harmonic transition-state theory on RPBE//rev-vdW-DF2 gives the reaction NH2* → NH* + H* on Si-terminated MnP-type RhSi(011) (axes b < a < c) a log10 of the forward rate constant in s⁻¹ (200 °C) of -7.0, a log10 of the forward rate constant in s⁻¹ (300 °C) of -3.7, a log10 of the forward rate constant in s⁻¹ (400 °C) of -1.3 and a log10 of the backward rate constant in s⁻¹ (300 °C, per site at unit coverages) of 8.4. harmonic transition-state theory on optB88-vdW//rev-vdW-DF2 predicts that the reaction Ru(chd)(CO)3* → Ru(cyclo[CH2CHCHCHCHCH])(CO)3* + H* on Ru(0001) precovered with 1.3 chd per nm² (1.59 nm² cell, chd: 1,3-cyclohexadiene) (remark: the same calculation in rev-vdW-DF2 missed its lab check on clean surfaces' barriers; the search may have missed a lower arrangement of the layer; may be too fast, as any rise to the separated fragments isn't counted) has a log10 of the forward rate constant in s⁻¹ (200 °C) of 10.3, a log10 of the forward rate constant in s⁻¹ (300 °C) of 11.0, a log10 of the forward rate constant in s⁻¹ (400 °C) of 11.5 and a log10 of the reaction probability per collision from the gas (300 °C, if the layer doesn't block it) of 0.0.